Q: What does DFT-PBEsol give for C-site Cl (site 3 of 3) in TaZrCrC<sub>3</sub> (Imm2, no. 44) (1/15 substitution)?
A: The DOS within ~0.4 eV of E<sub>F</sub> is 0.419 states/eV per atom, the near-E<sub>F</sub> spin polarization is 22.95 %, the total magnetization of the cell is 7.496 μ_B and the largest local magnetic moment (spin contribution) is 1.832 μ_B.

Q: What does DFT-PBEsol give for BiKSe<sub>2</sub> (11-20) (R3m, no. 160) (d<sub>slab</sub> = 6.3 Å)?
A: The ionization energy is 4.40 eV.

Task: estimate the N12 result for orthorhombic CuGeO3 (Pmma) (remark: not the ground state).
Answer: calculated highest occupied to lowest unoccupied eigenvalue gap 0.000 eV

Q: What does N12 give for Sn<sub>4</sub>AuRb<sub>3</sub> (100) (Pmmn, no. 59) (d<sub>slab</sub> = 17.7 Å)?
A: The ionization energy is 2.73 eV.

Q: What does hybrid DFT (HSE06) give for Mg-site Ca (site 2 of 3) in Cu<sub>2</sub>LaMg<sub>6</sub> (P4/mmm, no. 123) (1/24 substitution)?
A: The DOS within ~0.4 eV of E<sub>F</sub> is 0.463 states/eV per atom.

Task: estimate the r²SCAN+SOC result for neutral antisite Al on the Ti sublattice (next to 6 Al, 1 Pt and 7 Ru) in Al<sub>3</sub>PtRu<sub>4</sub>Ti<sub>2</sub> (R3m, no. 160) (calculated in a cell of 30 atoms).
Answer: DOS within ~0.4 eV of E<sub>F</sub> 0.345 states/eV per atom

Q: What does DFT (r2SCAN) give for a neutral Ge vacancy (10-fold site) in Ta10Ge5Si (F222) (32-atom cell)?
A: The DOS within ~0.4 eV of E<sub>F</sub> is 0.324 states/eV per atom.

In the lab, Al (fcc, Fm-3m) shows a mean surface energy of 1.14 J/m².
Q: What does EAM (force field) give for aluminium (001) (d<sub>slab</sub> = 8.0 Å)?
A: The surface energy γ is 0.94 J/m².

Q: What does DFT (r2SCAN) give for Si-site Ge (site 1 of 3) in Ni<sub>3</sub>Co<sub>2</sub>Si<sub>10</sub> (I4/mmm, no. 139) (with 5% germanium)?
A: The unit-cell parameter a is 3.786 angstrom, the lattice parameter c is 26.75 angstrom, the ⟨d<sub>NN</sub>⟩ (dopant site, 10-fold coordination) is 2.553 angstrom and the lattice volume change on a per-atom basis is 0.755 %.

Q: What does hybrid DFT (HSE06) give for the neutral Se vacancy (site 1 of 5) in W<sub>3</sub>NbS<sub>3</sub>Se<sub>5</sub> (Pm, no. 6) (pure-element reservoirs, 24-atom supercell) (remark: doubtful: it includes the strain energy of another functional's geometry)?
A: The formation energy is 2.31 eV.

Q: What does DFT (r2SCAN) give for the (001) surface of layered perovskite Sr2RuO4 (I4/mmm) (19.0 Å film)?
A: The work function is 2.54 eV.

Q: What does vdW-DF-cx give for the neutral O vacancy (site 4 of 5) in FeZnPO<sub>5</sub> (P-1, no. 2) (calculated in a cell of 32 atoms)?
A: The total magnetization of the cell is 0.000 μ_B and the largest local magnetic moment (spin contribution) is 3.792 μ_B.

Q: What does r²SCAN-L give for the neutral Ir vacancy (site 1 of 2) in AgIr<sub>2</sub>LiO<sub>6</sub> (R3, no. 146) (calculated in a cell of 40 atoms)?
A: The DOS within ~0.4 eV of E<sub>F</sub> is 0.621 states/eV per atom.

Q: What does hybrid DFT (HSE06) give for Ag<sub>8</sub>Rh (I4/mmm, no. 139)?
A: The DOS within ~0.4 eV of E<sub>F</sub> is 0.299 states/eV per atom.

Q: What does hybrid DFT (HSE06) give for S-site Br (next to 1 Mg and 3 Y) in CrY<sub>3</sub>Mg<sub>2</sub>S<sub>8</sub> (R-3m, no. 166) (1/16 substitution)?
A: The calculated largest gap near E<sub>F</sub> is 1.744 eV, the calculated highest occupied to lowest unoccupied eigenvalue gap is 0.000 eV, the total magnetization of the cell is 7 μ_B and the largest local magnetic moment (spin contribution) is 3.481 μ_B.

Task: estimate the DFT-PBEsol result for a neutral C vacancy in Hf4GaC2Se (P-6m2) (32-atom cell, from the pure elements).
Answer: formation energy 3.37 eV